First-principles data

Sr₅Ag₂Sn (No. 140) was studied in r²SCAN, where its Im ε_inter at ħω = 0.5 eV equals 69, its Im ε_inter at ħω = 0.75 eV equals 35, its Im ε_inter at ħω = 1 eV equals 18, its Im ε_inter at ħω = 1.25 eV equals 12, its Im ε_inter at ħω = 1.5 eV equals 16 and its Im ε_inter at ħω = 2 eV equals 11.